Computed values

BAl$_2$As$_3$ (P3m1); LDA (VWN); calculated direct band gap 0.433 eV
2H-barium nickelate (P6$_3$/mmc), uniaxial strain ε = -1% along [0001]; HSE06 hybrid DFT; calculated direct band gap 3.339 eV; energy relative to the unstrained structure 1.153 meV per atom; stress along the uniaxial loading direction (positive for tension) -2.817 GPa
FeGa3 (P42/mnm), on the lattice of OsGa3; HISS; calculated direct band gap 1.282 eV
Hg$_3$ZnSTe$_3$ (R3m); r2SCAN0; calculated direct band gap 1.334 eV
ScGaAl2N4 (Cm), -2% uniaxial strain along [001]; TASK; calculated direct band gap 4.780 eV
Li$_2$BeSiSe$_4$ (I$\bar{4}$); r2SCAN meta-GGA; calculated direct band gap 3.138 eV
AuGaSe$_2$ (P4$_2$/m); r2SCAN meta-GGA; calculated direct band gap 2.991 eV
FrAlS$_2$ (C2/c); MS1; calculated direct band gap 3.888 eV